compound; space group; case; method; remark; result
Al₂BaSe₂Te₂; Pnc2; -; DFT-LDA; doubtful; hole mass (harmonic mean over directions) 0.701 m_e
ordered HgSe₀.₅Te₀.₅; R3m; +4.5% biaxial strain in the (11-20) plane, other dimensions held; PET-OMat-S (machine-learned potential); -; lowest optical phonon at the zone centre (negative if imaginary) 18.27 cm⁻¹
CaH₄Mg₃N₄; P2; -; MACE-MPA-0 (machine-learned potential); -; lowest optical phonon at the zone centre (negative if imaginary) 172.4 cm⁻¹
BaC2; C2/m; on the lattice of CaC2; HSE06 hybrid DFT; doubtful: a control may not isolate what it is meant to, or may not be quite as described; calculated band gap 2.4 eV